Computed values

VCrGaN in P63mc / r²SCAN / formation energy -0.7 eV/atom
KMgZnSbTe in Pnma / HSE06+D3 / formation energy -0.7 eV/atom
CuRuO5 in P21/c / r²SCAN+rVV10 / formation energy -0.6 eV/atom
BiGaO3 in Pnma / r²SCAN / formation energy -1.6 eV/atom